In3SbSe3 in P3m1 by HSE06 -> computed band gap 0.63 eV